First-principles data

formula; symmetry; case; method; remark; result
monoclinic hafnia; P2_1/c; Al–Zr defect pair (Al_Hf–Zr_Hf), charge 0, spin 1/2, about C1 symmetry, nucleus: O with 3 Hf at 2.04 to 2.17 Å, 2.74 Å from the atom with the most spin; DD-PBE0 on HSE06 geometries; a lower, rearranged state exists; "isotropic ¹⁷O HFCC -8.66 MHz; ¹⁷O anisotropic HFCC A_aniso (A∥ = A_iso + 2A_aniso) -7.49 MHz; ¹⁷O quadrupolar coupling constant CQ 1.21 MHz; Voronoi spin population of the atom 0.042 electrons"
HfZrO4; Pc; Si on Hf's site next to interstitial O, polar orthorhombic phase, Hf and Zr in alternate (001) planes, charge +1, spin 1/2, about C1 symmetry, nucleus: O with 1 O at 1.31 Å, 1 Hf at 2.28 Å and 1 Zr at 2.31 Å, 1.31 Å from the atom with the most spin; DD-PBE0 on HSE06 geometries; this charge is never the stable one; "isotropic ¹⁷O HFCC -23.5 MHz; ¹⁷O anisotropic HFCC A_aniso (A∥ = A_iso + 2A_aniso) -57.1 MHz; ¹⁷O quadrupolar coupling constant CQ -15.1 MHz; Voronoi spin population of the atom 0.314 electrons"
alpha-Al2O3; R-3c; Na on Al's site, charge -1, spin 1/2, about C1 symmetry, nucleus: O with 4 Al at 1.87 to 2.00 Å, 2.78 Å from the atom with the most spin; r²SCAN on HSE06 geometries; in a test radical the isotropic part was over 25% off the all-electron value; "isotropic ¹⁷O HFCC -3.64 MHz; ¹⁷O anisotropic HFCC A_aniso (A∥ = A_iso + 2A_aniso) -4.29 MHz"
monoclinic zirconium dioxide; -; Nb–Sc defect pair (Nb_Zr–Sc_Zr), charge +1, spin 1/2, about C1 symmetry, nucleus: O with 3 Zr at 2.04 to 2.18 Å, 2.87 Å from the atom with the most spin; DD-PBE0 on HSE06 geometries; a lower, rearranged state exists; "isotropic ¹⁷O HFCC -4.73 MHz; ¹⁷O anisotropic HFCC A_aniso (A∥ = A_iso + 2A_aniso) -6.18 MHz; ¹⁷O quadrupolar coupling constant CQ -1.00 MHz; Voronoi spin population of the atom 0.035 electrons"
hafnon (hafnium silicate); -; F–Ti defect pair (F_O–Ti_Hf), charge -1, spin 1, about Cs symmetry, nucleus: O with 1 Si at 1.60 Å, 1 Hf at 2.17 Å and 1 Ti at 2.19 Å, 2.19 Å from the atom with the most spin, mean of 2 alike; r²SCAN on HSE06 geometries; in a test radical the isotropic part was over 25% off the all-electron value; "isotropic ¹⁷O HFCC 1.99 MHz; ¹⁷O anisotropic HFCC A_aniso (A∥ = A_iso + 2A_aniso) 0.39 MHz"
quartz-type germania; -; F–vacancy defect pair (F_O–Vac_Ge), charge 0, spin 1/2, about C1 symmetry, nucleus: O with 1 O at 1.45 Å and 1 Ge at 1.81 Å, part of the defect, 2.86 Å from the atom with the most spin; DD-PBE0 on HSE06 geometries; -; "isotropic ¹⁷O HFCC -6.10 MHz; ¹⁷O anisotropic HFCC A_aniso (A∥ = A_iso + 2A_aniso) -2.14 MHz; ¹⁷O quadrupolar coupling constant CQ -18.6 MHz; Voronoi spin population of the atom 0.011 electrons"
monoclinic gallium(III) oxide; -; Li–Sn defect pair (Li_Ga–Sn_Ga), charge 0, spin 1/2, on the Ga site with 6 O at a mean 2.00 Å and the Ga site with 6 O at a mean 2.00 Å, about C1 symmetry, nucleus: O with 2 Ga at 1.90 to 2.05 Å and 1 Li at 2.15 Å, with the most spin; PBEsol on HSE06 geometries; -; "isotropic ¹⁷O HFCC -23.0 MHz; ¹⁷O anisotropic HFCC A_aniso (A∥ = A_iso + 2A_aniso) -85.9 MHz; ¹⁷O quadrupolar coupling constant CQ -7.59 MHz; Voronoi spin population of the atom 0.590 electrons"
MgO; Fm-3m; Ti on Mg's site next to a vacancy of O, charge +1, spin 1/2, about C2v symmetry, nucleus: O with 1 Ti at 2.10 Å and 5 Mg at 2.11 to 2.13 Å, 2.1 Å from the atom with the most spin, mean of 2 alike; DD-PBE0 on HSE06 geometries; -; "isotropic ¹⁷O HFCC -1.95 MHz; ¹⁷O anisotropic HFCC A_aniso (A∥ = A_iso + 2A_aniso) -5.22 MHz; ¹⁷O quadrupolar coupling constant CQ 0.77 MHz; Voronoi spin population of the atom 0.035 electrons"
cubic Y2O3; Ia-3; Ge on Y's site next to Ge on Y's site, charge +1, spin 1/2, on the Y site with 6 O at a mean 2.28 Å and the Y site with 6 O at a mean 2.28 Å, about C1 symmetry, nucleus: O with 1 Ge at 1.89 Å and 3 Y at 2.37 to 2.47 Å, 1.89 Å from the atom with the most spin; PBEsol on HSE06 geometries; this charge is never the stable one; "isotropic ¹⁷O HFCC -59.1 MHz; ¹⁷O anisotropic HFCC A_aniso (A∥ = A_iso + 2A_aniso) -15.5 MHz; ¹⁷O quadrupolar coupling constant CQ -4.73 MHz; Voronoi spin population of the atom 0.105 electrons"